Task: estimate the r²SCAN with HSE06 band edges result for interstitial As in ZrO2 (Pca21) (in the growth that favours it most, with chemical potentials relative to the elements of 0 eV for As) (remark: a lower state may be missing; not checked against measurements).
Answer: formation energy with Fermi level at valence band top (charge +4) -3.81 eV, formation energy with Fermi level at valence band top (charge +3) -2.55 eV, formation energy with Fermi level at valence band top (charge +2) 0.99 eV, formation energy with Fermi level at valence band top (charge +1) 3.61 eV, formation energy with Fermi level at valence band top (charge 0) 7.40 eV and formation energy with Fermi level at valence band top (charge -1) 10.97 eV

Q: What does rev-vdW-DF2 give for PdF3 (R-3c) (remark: open d shells are described poorly without a U)?
A: The highest phonon frequency, without LO-TO splitting is 532 cm-1, the zero-point energy is 0.047 eV/atom and the vibrational entropy at 298 K per mole of formula units is 104.2 J/(mol K).

Q: What does PBEsol at r²SCAN's lattice give for Al on Ga's site next to interstitial N in wurtzite GaN (P63mc) (charge -1, C1 symmetry)?
A: The bond length N-N (at the defect) is 1.475 Å and the mean distance from Al to 4 N neighbours (for the defect's Al) is 1.910 Å.

Q: What does PBEsol give for C at the asymmetric 52.2° grain boundary (3 -4 0)/(2 -11 10) (Σ75) in fcc Rh (lowest arrangement found, 1.85 solute atoms per nm²) (remark: not checked against measurements)?
A: The segregation energy from its most stable site in bulk Rh (negative if bound) (mean per solute atom) is -0.76 eV.

Task: estimate the a collision-limit estimate on ωB97M-V//PBE0-D3(BJ) with Lindemann falloff result for the gas-phase reaction Rh(EtCp)(cod) → Rh(cod) + EtCp (cod: 1,5-cyclooctadiene) (remark: not checked against measurements; unsure, as CCSD(T) disagrees).
Answer: log10 of an upper bound on the rate constant in s⁻¹ (300 °C, in 100 Pa of N2) -13.8

Q: What does PBEsol on r²SCAN+rVV10 geometries give for a freestanding (111) film of orthorhombic TiO2 (brookite, space group Pbca) with a thickness of 4 cation layers (Miller indices referred to a 9.2 × 5.4 × 5.1 Å cell, clean surface) (remark: not checked against measurements; these methods wrongly put other TiO2 phases below rutile)?
A: The energy relative to the bulk rutile (P42/mnm) phase is 215.3 meV per cation and the energy of the crystal that it was cut from relative to the bulk rutile (P42/mnm) phase is -41.9 meV per cation.

Task: estimate the HSE06 on r²SCAN geometries result for an O atom (bonded to 2 Ga and 1 Zn; 2.97 Å from the defect) at an O vacancy holding one H (charge +1; as H on metal; the missing O was bonded to 1 In, 1 Ga and 1 Zn; nearest metals Ga at 1.6 Å, In at 2.1 Å, Zn at 2.4 Å, Zn at 3.2 Å and Zn at 3.3 Å) in amorphous 1:1:2 indium-gallium-zinc oxide (remark: such values missed their lab check; a learned potential made the glass).
Answer: quadrupole coupling C_Q of ¹⁷O 4.38 MHz

Task: estimate the RPA on r²SCAN's orbitals result for amorphous InGaZnO4 with one added Li atom (net charge +1, mean of the cells) (remark: not checked against measurements; a learned potential made the glass; from 1 of 3 cells).
Answer: change from r2SCAN in the barrier to migrate 10 Å from its lowest site 0.03 eV

Task: estimate the transition-state theory on optB88-vdW//r²SCAN+rVV10 result for HfCl4 adsorbed on a full inhibitor layer of 1-hexyne (bound by BuCCH → C6H9* + ½ H2; 6.3 per nm²), less one molecule per cell, on clean ruthenium (0001) surface (10 Pa gas pressure, 1.57 nm² cell) (remark: not checked against measurements; with estimated vibrations).
Answer: log10 of the equilibrium fractional coverage by the intact molecule, ignoring reactions (250 °C) -8.7

Q: What does r²SCAN+rVV10 give for benzene adsorbed on amorphous SiO2 with 4.1 OH per nm² (coverage 0.69 per nm², intact) (remark: one small patch, and a learned potential made the glass; the surface is metastable, as it has a lower form)?
A: The deformation energy of the surface is 0.02 eV, the deformation energy of the adsorbate is 0.00 eV, the interaction energy of the deformed adsorbate and surface is -0.68 eV and the nonlocal dispersion term of the adsorption energy is -0.38 eV.

Task: estimate the r²SCAN+rVV10 result for single K atom on freestanding 1H-phase MoTe2 monolayer with two Te vacancies on opposite faces at nearest sites (at the highest point of the minimum-energy path through the sheet) (remark: the highest hop lies on one face, not in the crossing).
Answer: distance from the sheet's mid-plane 2.65 Å, Bader charge of K 0.83 e, Hirshfeld moment of K 0.01 μB, net spin moment 1 μB, shortest K-Te distance 3.52 Å and shortest K-Mo distance 3.88 Å

Task: estimate the transition-state theory on rev-vdW-DF2//r²SCAN+rVV10 (no better than guessing on published processes) result for the initial uptake of bis(tert-butylimido)bis(dimethylamido)molybdenum after the inhibitor ethanol (100 Pa; a full layer wherever it stays) on clean Mo(110) vs. amorphous SiO2 with 4.1 OH/nm² (partial pressure of the precursor: 10 Pa) (remark: this method missed its lab check on sticking probabilities; first steps on ideal surfaces, not a film's selectivity; one patch of a glass that a learned potential made; the limits are for a further step that takes 1 s or no time; the slab has a lower form; this approach missed its lab check on selectivity; uptake on Mo(110) is rough; uptake on SiO2 may be too high).
Answer: lower limit of log10 of the uptake rate on Mo(110) over that on SiO2 (150 °C) -42.2, lower limit of log10 of the uptake rate on Mo(110) over that on SiO2 (250 °C) -36.3, lower limit of log10 of the uptake rate on Mo(110) over that on SiO2 (350 °C) -32.3, upper limit of log10 of the uptake rate on Mo(110) over that on SiO2 (150 °C) -25.7, upper limit of log10 of the uptake rate on Mo(110) over that on SiO2 (250 °C) -22.8 and upper limit of log10 of the uptake rate on Mo(110) over that on SiO2 (350 °C) -20.7

Q: What does rev-vdW-DF2 give for CH3NH2 adsorbed on Co(0001) (remark: this method missed its lab check)?
A: The adsorption energy (negative if bound) is -1.07 eV and the formation energy (against CH4(g), NH3(g) and H2(g)) is -0.03 eV.

Task: estimate the r²SCAN with spin–orbit coupling + Boltzmann transport result for Pt5AgSi (P4/mmm, tetragonal) (remark: the same calculation in r2SCAN missed its lab check).
Answer: phonon-limited resistivity at 373 K (along a) 19.4 μΩ cm, phonon-limited resistivity at 373 K (along c) 32.1 μΩ cm and phonon-limited resistivity at 373 K (averaged over directions) 22.4 μΩ cm

Q: What does r2SCAN give for an O atom (bonded to 2 In and 2 Zn; 2.70 Å from the defect) at an O vacancy holding one H (charge -1; as H on metal; the missing O was bonded to 2 In and 1 Ga; nearest metals In at 1.6 Å, In at 2.0 Å, In at 2.9 Å, In at 3.5 Å and Ga at 3.5 Å) in amorphous InGaZnO4 of low density (5.24 g/cm³) (remark: such values missed their lab check; a learned potential made the glass; metals trap two of the electrons, and in HSE06 such forms are almost never as stable as charge +1)?
A: The quadrupole coupling C_Q of ¹⁷O is -2.34 MHz and the field-gradient asymmetry η is 0.55.

Q: What does r2SCAN give for L21 Ni2CuSn (crystal structure from r2SCAN) (remark: the lattice has imaginary phonons at 295 K in one or more functionals)?
A: The product ρλ of resistivity and mean free path (constant mean free path) is 7.10 ×10⁻¹⁶ Ω m².

Q: What does r2SCAN give for an In atom (with a share of the trapped electrons; neighbours O at 2.16, 2.21 and 2.26 Å; nearest metal Zn at 2.74 Å; 2.02 Å from the defect) at an O vacancy (charge 0; the missing O was bonded to 3 In and 1 Zn; nearest metals Zn at 1.8 Å, In at 2.0 Å, In at 2.5 Å, In at 2.7 Å and Zn at 2.8 Å) in amorphous indium-zinc oxide (1:1 In:Zn) (remark: such values missed their lab check, which had only other elements; a learned potential made the glass)?
A: The quadrupole coupling C_Q of ¹¹⁵In is -321 MHz and the field-gradient asymmetry η is 0.23.

Q: What does rev-vdW-DF2//r²SCAN+rVV10 give for the reaction [C5H7O2]* + WCl5 → Cl* + [C5H7O2]WCl4* at a full inhibitor layer of acetylacetone (enol) (bound by Hacac → C5H7O2* + ½ H2; 2.7 per nm²) on clean tungsten (110) surface (1.48 nm² supercell) (remark: not checked against measurements)?
A: The reaction energy (from the separated reactants to the adsorbed products) is -0.66 eV.

Task: estimate the ωB97X-D3(BJ) result for the oxidative addition Rh(CH2CHCH2)(CO)2(g) + HI(g) → RhH(CH2CHCH2)I(CO)2(g) (remark: the path may end in a higher isomer of the product).
Answer: Hirshfeld charge on the Rh in the product 0.30 e

Task: estimate the r²SCAN+rVV10 result for the etch step *Ga + *OH + HF(g) + H2O(g) → *Ga-F + H2O(g) + H2O(g) (HF turning OH into H2O, with H2O as the proton's relay) on GaAs(110), with one OH on each top Ga and one H on each top As (1.35 nm² cell) (remark: the surface is metastable, as it has a lower form).
Answer: Ga-F distance at the transition state (a bond that the reaction forms) 2.32 Å, O-H distance at the transition state (a bond that the reaction forms, shorter of two) 1.32 Å, O-H distance at the transition state (a bond that the reaction forms, longer of two) 1.77 Å, F-H distance at the transition state (a bond that the reaction breaks) 1.06 Å, O-H distance at the transition state (a bond that the reaction breaks) 0.98 Å and O-Ga distance at the transition state (a bond that the reaction breaks) 1.84 Å

Q: What does r²SCAN with HSE06 band edges give for carbon at the arsenic position (C(As)) in CuAu-I GaAlAs2 (alloy with an ordered atomic arrangement) (remark: this method missed its lab check)?
A: The highest stable charge is 0.00 e and the lowest stable charge is -1 e.

Task: estimate the r2SCAN result for H_i in a-Ga-Zn-O (Ga:Zn = 2:1) (q = -1, H–Ga = 1.52 Å, nearest O at 2.45 Å from H) (remark: a learned potential made the glass; this method's wavenumbers just missed their lab check).
Answer: highest harmonic wavenumber of H 2111 cm-1 and Bader charge of H -0.36 e

Task: estimate the ωB97M-V with measured sublimation enthalpies and rev-vdW-DF2's formation energy of the solid result for the reaction WO2Cl2(g) + 5 SiH3N(CH3)2(g) → WSi2(s) + 5 CH3NCH2(g) + SiCl2(g) + 2 SiO(g) + 10 H2(g) (remark: this method missed its lab check).
Answer: reaction enthalpy at 298 K 8.03 eV

Q: What does r²SCAN+rVV10//rev-vdW-DF2 give for Ta((CH3)3CN)(HN(CH3)2)(NH2) adsorbed on N-terminated ε-TaN(10-11) (remark: the same calculation in rev-vdW-DF2 missed its lab check)?
A: The formation energy (against Ta(s), CH4(g), NH3(g) and H2(g)) is 0.36 eV.

Q: What does RPBE at r²SCAN's lattice give for the carbon-titanium pair (C(O)–Ti(Hf)) in monoclinic HfO2 (P21/c, monoclinic) (defect charge +2, O site with CN = 3, C1 point symmetry)?
A: The mean distance from C to 2 O neighbours (for the defect's C) is 1.492 Å.

Q: What does transition-state theory on rev-vdW-DF2//r²SCAN+rVV10 give for the reaction [C2H5S]* + Mo(CO)6 → [C2H5S]Mo(CO)5* + CO at a full inhibitor layer of ethanethiol (bound by EtSH + OH* → C2H5S* + H2O; 4.5 per nm²), less one molecule per cell, on a-Al2O3 (7.2 OH/nm²) (10 Pa gas pressure, 1.11 nm² cell) (remark: not checked against measurements; one patch of a glass that a learned potential made; the slab has a lower form; with estimated vibrations)?
A: The log10 of the net rate per site in s⁻¹, ignoring competing reactions (150 °C) is -9.8, the log10 of the net rate per site in s⁻¹, ignoring competing reactions (250 °C) is -7.9 and the log10 of the net rate per site in s⁻¹, ignoring competing reactions (350 °C) is -6.6.

Task: estimate the r²SCAN+rVV10 result for a pseudomorphic Ta overlayer on Pd(100) (remark: this method missed its lab check on wetting; the slab's magnetism may be an artefact).
Answer: energy per atom to add monolayer 1 from the unstrained bulk metal (negative if it wets) 0.27 eV, energy per atom to add monolayer 2 from the unstrained bulk metal -0.37 eV, change in surface energy from the first monolayer, against the bulk metal 0.57 J/m², binding energy per atom of the first monolayer against free atoms (positive if bound) 8.04 eV and energy per atom to bury the first monolayer under the substrate's top layer -1.43 eV

Q: What does r²SCAN on a learned potential's geometries give for an extra Cl atom in amorphous Ti42Si8N50 (mean over cells) (remark: a learned potential made the glass)?
A: The mean hop length along the easiest endless path is 1.4 Å.

Task: estimate the r²SCAN-D4//ωB97X-D3(BJ) result for the gas-phase reaction Si(CH3)3(OCH3) + Si(O)(OSiH3)2 → Si(CH3)3(OSi(OCH3)(OSiH3)2) (second reactant: a molecular model of a silanone, which is an Si=O; surface modeled: silica) (remark: not checked against measurements).
Answer: reaction enthalpy at 298 K -325.3 kJ/mol

Task: estimate the r²SCAN ΔSCF on r²SCAN+rVV10 geometries result for an N atom (in C6H18N3Si; bonded to 2 C and Si) of reacted SiH(NMe2)3 (split into C6H18N3Si (on Ir) and H (on Ir)) on adsorbate-free Ir(111) (adsorbed at a surface density of 0.98 × 10¹⁴ per cm²) (remark: its lab check passed, but had no case like this; other products may be lower; the hole is probably overscreened in this small cell).
Answer: core-level N 1s binding energy (from the Fermi level, calibrated to one measured line) 398.47 eV

Task: estimate the HSE06 (relaxed in HSE06) result for interstitial H in amorphous In-Ga oxide (In:Ga = 1:1) (remark: a learned potential made the glass; not checked against measurements; the RPA puts such levels lower in energy; some of its traps are shallow in r2SCAN, and may ionise in a larger cell).
Answer: standard deviation over sites of the transition level (+1/-1) 0.17 eV and standard deviation over sites of the transition level (+1/-1, after any downhill hop at each charge) 0.16 eV

Task: estimate the ωB97M-V//ωB97X-D3(BJ) result for gaseous Al(iPr)2 (name: diisopropylaluminium).
Answer: Al 3p share of the extra electron's orbital in the relaxed anion 43 %, Al 3s share of the extra electron's orbital in the relaxed anion 29 %, C 2p share of the extra electron's orbital in the relaxed anion 14 %, H 1s share of the extra electron's orbital in the relaxed anion 5 %, share of the extra electron's orbital in the relaxed anion that lies outside the free atoms' occupied shells 6 % and root-mean-square radius of the extra electron's orbital in the relaxed anion 2.2 Å